Simulation summary

We ran r2SCAN on Ba4BiScTi4O15 (Cmmm) and found that its hole effective mass along the c axis is 1.9 m_0, its hole effective mass along a is 2.1 m_0 and its mh* along b is 2.2 m_0.
We ran r2SCAN on H4KMgNa (Cmcm) and found that its hole effective mass along a is 1.3 m_0, its hole effective mass along the c axis is 1.4 m_0 and its mh* along b is 1.8 m_0.
When CaF6Se (R-3) is calculated with r2SCAN, the effective hole mass parallel to the ab plane is 4.0 m_0 and the hole effective mass along the c axis is 3.1 m_0.
When Rb2LaSmO4 (P2/m) is calculated with r2SCAN, the hole mass 5° off the a-axis is 0.88 m_0, the mh* along b is 1.7 m_0 and the mh* (5° from c*) is 3.4 m_0.
We ran r2SCAN+rVV10 on AuKPuSe3 (Cmcm) and found that its hole effective mass along the c axis is 0.78 m_0 and its hole effective mass along a is 3.5 m_0.
When K2S4Si (C2/m) is calculated with r2SCAN+rVV10, the mh* along b is 0.52 m_0, the hole effective mass along the c axis is 4.3 m_0 and the effective mass of holes normal to the (100) plane is 32 m_0.
We ran r2SCAN+rVV10 on C6H16GaNO (P21) and found that its mh* along b is 3.2 m_0, its effective mass of holes at 4° to the bc-plane normal is 10 m_0 and its effective hole mass along a direction tilted 4° from the c axis is 20 m_0.
When B4DyW (Pbam) is calculated with r2SCAN, the hole effective mass along the c axis is 0.15 m_0, the hole effective mass along a is 0.86 m_0 and the mh* along b is 2.5 m_0.